{"formula": "LaFCl2", "sg": "R3m, no. 160", "case": "+1.5% uniaxial strain along [1-100], other dimensions held", "xc": "DFT (LDA)", "reciprocal of the direction-averaged inverse hole effective mass [m₀]": 1.271}
{"formula": "MgBeCd2Te4", "sg": "P3m1", "xc": "DFT-r2SCAN", "reciprocal of the direction-averaged inverse hole effective mass [m₀]": 0.365, "G_VRH [GPa]": 15.26, "VRH Young's modulus [GPa]": 40.85, "elastic stiffness constant C11 [GPa]": 60.07, "elastic stiffness constant C12 [GPa]": 32.03}
{"formula": "Mg4ZnSe2Te3", "sg": "Cm, no. 8", "xc": "DFT-r2SCAN", "reciprocal of the direction-averaged inverse hole effective mass [m₀]": 0.613}
{"formula": "Ga4B2N4AsP", "sg": "Cm, no. 8", "xc": "DFT (LDA)", "reciprocal of the direction-averaged inverse hole effective mass [m₀]": 0.305}
{"formula": "LiNO3", "sg": "R-3c, no. 167", "case": "+1.5% uniaxial strain along [1-100], other dimensions held", "xc": "DFT-PBEsol", "remark": "doubtful", "reciprocal of the direction-averaged inverse hole effective mass [m₀]": 3.545}
{"formula": "H3PO4", "sg": "Cm, no. 8", "case": "at 1 GPa", "xc": "rev-vdW-DF2", "remark": "doubtful", "reciprocal of the direction-averaged inverse hole effective mass [m₀]": 2.996}
{"formula": "Cs2PdO2", "sg": "Immm, no. 71", "xc": "DFT-PBEsol", "reciprocal of the direction-averaged inverse hole effective mass [m₀]": 1.317}
{"formula": "La2CCl2", "sg": "P-3m1, no. 164", "xc": "r²SCAN+SOC", "reciprocal of the direction-averaged inverse hole effective mass [m₀]": 2.116}
{"formula": "CaSnN2", "sg": "Pmmn", "xc": "HLE17", "reciprocal of the direction-averaged inverse hole effective mass [m₀]": 0.874}
{"formula": "Mg2SnSiN4", "sg": "Aem2, no. 39", "xc": "DFT-PBEsol", "remark": "doubtful", "reciprocal of the direction-averaged inverse hole effective mass [m₀]": 0.906}
{"formula": "KNaPH", "sg": "P3m1, no. 156", "case": "-1.5% uniaxial strain along [11-20]", "xc": "DFT-r2SCAN", "reciprocal of the direction-averaged inverse hole effective mass [m₀]": 1.133, "elastic strain energy [meV atom⁻¹]": 0.714, "σ_uniaxial (tensile > 0) [GPa]": -0.653}
{"formula": "Y4Al3N7", "sg": "R3m, no. 160", "xc": "DFT-r2SCAN", "reciprocal of the direction-averaged inverse hole effective mass [m₀]": 0.476}
{"formula": "davemaoite (CaSiO3)", "sg": "Pm-3m, no. 221", "xc": "DFT-r2SCAN", "reciprocal of the direction-averaged inverse hole effective mass [m₀]": 0.884}
{"formula": "anti-Ruddlesden-Popper Sr4Sb2O", "sg": "I4/mmm", "xc": "DFT-PBEsol", "reciprocal of the direction-averaged inverse hole effective mass [m₀]": 0.259}
{"formula": "As4SO7", "sg": "P-1, no. 2", "case": "at 6 GPa", "xc": "rev-vdW-DF2", "reciprocal of the direction-averaged inverse hole effective mass [m₀]": 1.084}
{"formula": "HfGeO4", "sg": "Cmmm, no. 65", "xc": "LAK", "reciprocal of the direction-averaged inverse hole effective mass [m₀]": 1.718, "50th-percentile optical transition energy [eV]": 10.24}
{"formula": "Pb2H4O2SSe", "sg": "Pc", "xc": "r²SCAN+rVV10", "reciprocal of the direction-averaged inverse hole effective mass [m₀]": 0.725}
{"formula": "Al6Se5S", "sg": "P3m1, no. 156", "xc": "HLE17", "reciprocal of the direction-averaged inverse hole effective mass [m₀]": 0.676}
{"formula": "IF5", "sg": "Cmc21, no. 36", "xc": "OFR2", "remark": "doubtful", "reciprocal of the direction-averaged inverse hole effective mass [m₀]": 2.140}
{"formula": "CaZrN2O8", "sg": "P-3, no. 147", "xc": "DFT-r2SCAN", "remark": "doubtful", "reciprocal of the direction-averaged inverse hole effective mass [m₀]": 1.850}
{"formula": "Ag6SbPTe6", "sg": "R3m, no. 160", "xc": "DFT-r2SCAN", "reciprocal of the direction-averaged inverse hole effective mass [m₀]": 0.316}
{"formula": "BaSrSc4O8", "sg": "P-31m", "xc": "DFT-r2SCAN", "remark": "doubtful", "reciprocal of the direction-averaged inverse hole effective mass [m₀]": 3.037}
{"formula": "ScOBr", "sg": "C2/m, no. 12", "xc": "SCAN+rVV10", "remark": "doubtful", "reciprocal of the direction-averaged inverse hole effective mass [m₀]": 1.313}
{"formula": "Be2Zn3Se3Te2", "sg": "Cm, no. 8", "xc": "DFT-r2SCAN", "remark": "doubtful", "reciprocal of the direction-averaged inverse hole effective mass [m₀]": 0.467}
{"formula": "LaZrNO2", "sg": "Pmma", "xc": "DFT-PBEsol", "remark": "doubtful", "reciprocal of the direction-averaged inverse hole effective mass [m₀]": 0.599}
{"formula": "Pb2SrCaS4", "sg": "P2/m, no. 10", "xc": "DFT-PBEsol", "reciprocal of the direction-averaged inverse hole effective mass [m₀]": 0.328}
{"formula": "C2N4O4S3", "sg": "C2/c", "case": "-3% biaxial strain in the (001) plane", "xc": "r²SCAN+D3(BJ)", "reciprocal of the direction-averaged inverse hole effective mass [m₀]": 3.335, "elastic strain energy [meV atom⁻¹]": 2.518, "half-trace of the in-plane stress tensor (compression negative) [GPa]": -1.007}
{"formula": "Mg3CdF8", "sg": "Cmmm", "case": "+3% biaxial strain in the (100) plane", "xc": "DFT-r2SCAN", "remark": "doubtful", "reciprocal of the direction-averaged inverse hole effective mass [m₀]": 1.895}
{"formula": "TiZr2S5Se", "sg": "Cm", "xc": "rev-vdW-DF2", "reciprocal of the direction-averaged inverse hole effective mass [m₀]": 0.362}
{"formula": "C5H5FBrN", "sg": "P21/m, no. 11", "xc": "DFT (LDA)", "remark": "doubtful", "reciprocal of the direction-averaged inverse hole effective mass [m₀]": 2.862}
{"formula": "Mg2AlSbN4", "sg": "Pmn21, no. 31", "case": "+0.75% uniaxial strain along [001]", "xc": "DFT-PBEsol", "reciprocal of the direction-averaged inverse hole effective mass [m₀]": 1.379, "elastic strain energy [meV atom⁻¹]": 0.414, "σ_uniaxial (tensile > 0) [GPa]": 1.504}
{"formula": "C6H4BrPO2", "sg": "P1", "case": "at 2 GPa", "xc": "rVV10", "reciprocal of the direction-averaged inverse hole effective mass [m₀]": 1.835}